Calculated properties

LAK on r2SCAN geometries predicts that an In atom (bonded to 6 O; 3.22 Å from the defect) at an O vacancy holding one H (charge -1; as H on metal; the missing O was bonded to 1 In, 1 Ga and 1 Zn; nearest metals Zn at 1.5 Å, Ga at 2.0 Å, In at 2.8 Å, In at 3.2 Å and Ga at 3.3 Å) in a-InGaZnO4 cooled at a rate of 270 × 10¹² K/s (remark: such values missed their lab check, which had only other elements; a learned potential made the glass; it may ionize in a larger cell; metals trap two of the electrons, and in HSE06 such forms are almost never as stable as charge +1) has a ¹¹⁵In quadrupolar coupling constant C_Q of 165 MHz.